Simulation summary

| Formula | Space group | Case | Theory | Remark | Result |
|---|---|---|---|---|---|
| Cu | Fm-3m | compressive loading in the [110] direction, uniaxial stress state | r2SCAN | past the first instability in r2SCAN | stiffness of the softest long-wavelength acoustic mode at 8% compressive strain -10.4 GPa; stiffness of the softest long-wavelength acoustic mode at 12% compressive strain -39.3 GPa; stiffness of the softest long-wavelength acoustic mode at 20% compressive strain -134.3 GPa; stiffness of the softest long-wavelength acoustic mode at 30% compressive strain -401.7 GPa |
| AlH(CH3)2 adsorbed on Al-terminated γ-TiAl(110) | - | - | rev-vdW-DF2 | this method missed its lab check on binding energies | adsorption Gibbs free energy ΔG_ads(T, p) at T = 200 °C and p = 10 Pa, harmonic approximation -0.23 eV; adsorption Gibbs free energy ΔG_ads(T, p) at T = 300 °C and p = 10 Pa, harmonic approximation 0.05 eV; adsorption Gibbs free energy ΔG_ads(T, p) at T = 400 °C and p = 10 Pa, harmonic approximation 0.32 eV |
| SiO2 on a 4H-SiC(11-20) substrate | - | C atom (bonded to 1 H at 1.10 Å and 3 Si at 1.83 to 1.86 Å; 0.8 Å into the 4H-SiC from the interface) in a stack | r²SCAN ΔSCF on HSE06 geometries | atoms' shifts narrowly missed their lab check; one small model of the interface | C 1s core-level shift with respect to the mean binding energy in the 4H-SiC interior 0.03 eV |
| the gas-phase dissociation Fe(PF3) → Fe + PF3 | - | - | r²SCAN-D4//ωB97X-D3(BJ) | not checked against measurements; a ground state's spin is unsure | BDE at 0 K 0.79 eV |
| PtAl | P213 | free-standing [110] nanowire (d = 0.46 nm), 8 atoms/cell, cell formula Al4Pt4 | PBEsol on rescaled r²SCAN geometries | this method missed its lab check on elements' work functions; partly reconstructed from the ideal cut; counted from a Fermi level inside its gap | work function Φ 4.55 eV |
| perovskite SrTiO3:Ba (4 Ba_Sr per 8 f.u.) | - | one quasi-random cell, (111) film at +2% biaxial strain, space group Cc, pseudocubic axes a ≤ b ≤ c, single domain at 0 K and fixed strain | LDA | the same calculation in r2SCAN+rVV10 missed its lab check; for one orientation of the dopants; the cell is polar, so this may be a frozen ferroelectric's response; omits the quantum motion that keeps real SrTiO3 non-polar | cross-plane relative permittivity εr from the D–E chord between ±1 MV/cm 84.6; induced out-of-plane polarisation at a field of 1 MV/cm, in the stiffer sense 6.75 μC cm⁻²; out-of-plane Wst at 1 MV/cm (stiffer field polarity) 3.37 J/cm³ |
| amorphous oxide with a metal composition of In:Ga:Zn = 2:1:1 | - | In atom (bonded to 5 O; 2.65 Å from the defect) at an O vacancy holding one H (charge +1; as H on metal; the missing O was bonded to 3 In and 1 Zn; nearest metals Zn at 1.9 Å, In at 2.1 Å, In at 2.5 Å, In at 2.6 Å and Zn at 3.5 Å) | r2SCAN | not checked against measurements; a learned potential made the glass; without the cell's charged background, about 0.2 eV higher per unit of positive charge; with the core hole its sign may differ | initial-state In 1s binding energy relative to the average for indium in the defect-free film 0.34 eV; In 1s binding energy shift without final-state effects, relative to the same atom in the absence of the defect 0.29 eV |
| RuAl | Pm-3m | Mo migration by the vacancy mechanism, on Al's site, paired with a vacancy of Al | r2SCAN | this method missed its lab check; the vacancy wasn't relaxed in its final electronic state | Q at fixed vacancy concentration 4.22 eV |
| the reaction TiBr4* + SiCl3* → TiBr3* + SiBrCl3* on Si-terminated C54-TiSi2(111) | - | - | r²SCAN+rVV10//rev-vdW-DF2 | the same calculation in rev-vdW-DF2 missed its lab check; close to its periodic image, so may depend on the cell's size; further bonds break past the saddle | energy barrier measured from the isolated adsorbed reactants 1.79 eV |
| NH2(ads) on TiN(100) with N/Ti termination | - | - | r²SCAN+rVV10//rev-vdW-DF2 | the same calculation in rev-vdW-DF2 missed its lab check | formation energy referenced to gas-phase NH3 and H2 -0.47 eV |
| hydroxylated m-HfO2(-111) with terminal and bridging OH coverages of 2.3 and 2.3 nm⁻² | - | surface O atom (bonded to H and 2 Hf; 0.3 Å below the adsorbate-free surface's top heavy atom) beside intact adsorbed SF6, θ = 0.76 nm⁻² | HSE06 ΔSCF on r²SCAN+rVV10 geometries | its lab check passed, but had no case like this | binding energy Eb of the oxygen 1s level with respect to the vacuum level of the surface without adsorbates (calibrated to one measured line) 536.30 eV; O 1s core-level shift with respect to the substrate line 1.11 eV |
| Ru(EtCp)2 adsorbed on Ge(100)-(2×1), with one Cl on each dimer atom | - | adsorbed as the whole molecule, 0.78 per square nanometre | rev-vdW-DF2//r²SCAN+rVV10 | not checked against measurements; the gap nearly closes, so it's sensitive to the cell and method | adsorbate binding energy Eb (more negative = stronger binding) -0.66 eV |
| free-standing (111) slab of polar orthorhombic (Pca21) ZrO2 with 4 cation layers | - | polarization along c, 1 OH⁻ adsorbed on the positive surface and 1 H⁺ on the negative surface per 46 Å² cell | r²SCAN+rVV10 | not checked against measurements; sensitive to the arrangement of H; the k-mesh can miss a band edge | surface ionization energy at the positive end of the polarization 6.53 eV; E_vac − E_VBM at the negative polar surface 6.19 eV; E_vac − E_CBM at the positive polar face 2.42 eV; electron affinity χ of the negatively poled surface 2.08 eV; calculated VBM–CBM gap (counting any surface states) 4.11 eV |
| a regular Si-Si bond near the interface of Si4O5N2 on Si(001) | - | 0.1 Å into the amorphous Si4O5N2 from interface 2, total charge 0, reaction: Si-Si + HF → Si-F + H-Si | RPBE | one path at one site in one model; not checked against measurements | activation energy for the reverse reaction, Ea,r 0.75 eV |
| low-density a-InGaZnO4 (ρ = 4.75 g/cm³) | - | O atom (bonded to 2 In and 1 Zn; to 3 In and 1 Zn without the defect; 2.92 Å from the defect) at interstitial H (charge -1; as a hydroxyl; nearest metals In at 2.6 Å, Zn at 2.7 Å, In at 2.7 Å, Ga at 3.0 Å and Ga at 3.1 Å) | r2SCAN | not checked against measurements; a learned potential made the glass; metals trap two of the electrons, and in HSE06 such forms are almost never as stable as charge +1; without the cell's charged background, about 0.2 eV higher per unit of positive charge; with the core hole its sign may differ | initial-state O 1s binding energy relative to the average for oxygen in the defect-free film -0.96 eV; O 1s binding energy shift without final-state effects, relative to the same atom in the absence of the defect -1.01 eV |
| nitrogen-doped germanium (Fd-3m) with a substitutional dopant concentration of 2.0×10²⁰ cm⁻³ (0.463 at.%) | - | periodic charge-neutral doping, pristine r2SCAN lattice constants, SOC not included, using the L-valley conduction band edge | LAK on r²SCAN geometries | not checked against measurements; one dopant per cell can't show mixed charge states | free carriers per dopant in the host bands 0.00 |
| the gas-phase dissociative ionization e⁻ + Zr(NMe2)2(OH)2 → Zr(NMe2)2(OH)⁺ + OH + 2 e⁻ | - | - | r²SCAN-D4//ωB97X-D3(BJ) | not checked against measurements | Eth (thermochemical, 0 K) 10.73 eV |
| fluorine impurity at the CSL Σ9 (221)[1-10] symmetric tilt boundary in fcc rhodium | - | ground-state interstitial site, Γ = 1/0.87 atoms/nm² | r2SCAN | this method missed its lab check | dopant or impurity segregation energy, bulk Rh substitutional site as zero (negative if trapped) -0.78 eV |
| amorphous Ga-Zn mixed oxide with a molar Ga-to-Zn ratio of 1:5 | - | Zn atom (bonded to 4 O; 3.47 Å from the defect) (the lower in shift of 2 such) at an O vacancy (charge +2; the missing O was bonded to 4 Zn; nearest metals Zn at 2.1 Å, Zn at 2.3 Å, Zn at 2.3 Å, Zn at 2.4 Å and Zn at 2.9 Å) | r2SCAN | not checked against measurements; a learned potential made the glass; without the cell's charged background, about 0.2 eV higher per unit of positive charge; with the core hole its sign may differ | initial-state Zn 1s binding energy relative to the average for zinc in the defect-free film -0.61 eV; Zn 1s binding energy shift without final-state effects, relative to the same atom in the absence of the defect -0.13 eV |
| Ag impurity at the hcp Ru (10-11)[1-210] symmetric tilt GB | - | solute in place of Ru, solute density per area 2.53 nm⁻² | PBEsol + Landauer transport | the same calculation in r2SCAN missed its lab check on pure metals' clean boundaries; may not be converged | change in specific resistance relative to the clean grain boundary 0.182 fΩ m²; areal resistance 0.466 fΩ m²; average probability of electron reflection 42.9 %; Landauer conductance per unit area 0.9218 ×10¹⁵ S/m² |
| ZB InP | - | interstitial iron | DD-RSH-CAM | a lower state may be missing; a further charge may be stable; this method missed its lab check | highest stable defect charge state 2 e; minimum stable charge q_min 0.00 e |
| amorphous Si3N4 with 4.3 NH2 and 4.3 NH per nm² | - | bis(ethylbenzene)molybdenum adsorbed on a full inhibitor layer of acetic acid (bound by AcOH + NH2* → C2H3O2* + NH3; 4.3 per nm²), 1.16 nm² cell, gas at 10 Pa | transition-state theory on r²SCAN+rVV10 | not checked against measurements; crowded by its periodic images; one patch of a glass that a learned potential made; the slab has a lower form; with estimated vibrations | log10 of the equilibrium fractional coverage of the molecular (non-dissociated) precursor state at 250 °C, ignoring its reactions -6.1 |
| Ta(NH)Br4* → TaBr4* + NH* on the N-terminated ε-TaN(10-11) surface | - | - | RPBE//rev-vdW-DF2 | the barrier may be too low, as DFT didn't follow the whole path | activation barrier relative to the adsorbed reactant 0.86 eV |
| HfZrO4 | P-1 | Ti on Hf's site, an ordered alloy | r2SCAN | - | net atomic charge of Ti from Bader analysis, defect charge state 0 2.35 e; net atomic charge of Ti from Bader analysis, defect charge state -1 2.05 e; net atomic charge of Ti from Bader analysis, defect charge state -2 1.76 e |